First-principles data

When Cd2V2O7 [P-31m] is calculated with r²SCAN+U, the formation energy is -2.04 eV/atom. We ran DFT (PBEsol) on Li3BaMg [Cm] and found that its formation energy is -0.01 eV/atom. When K2NaMnF6 [I4/mmm] is calculated with DFT (r2SCAN), the formation energy is -3.04 eV/atom. We ran DFT (PBE) on Zr3Pt3In2Te [Imm2] and found that its volume is 22.2 Å³/atom. When Os3RhSi4 [R3] is calculated with DFT (r2SCAN), the density is 12.20 g/cm³, the energy above competing phases is 70 meV/atom, the cohesive energy is 6.48 eV/atom and the states at Fermi level is 0.42 per eV per atom. We ran r²SCAN+rVV10 on BaAg2Ge2 [I4/mmm] and found that its shear modulus is 37 GPa and its Young's modulus is 94 GPa. When LiCuIn2Se4 [I-4] is calculated with DFT (r2SCAN), the volume is 25.3 Å³/atom. When YbOCl [P4/nmm] is calculated with DFT (r2SCAN), the density is 7.16 g/cm³, the energy above competing phases is 55 meV/atom and the cohesive energy is 5.07 eV/atom.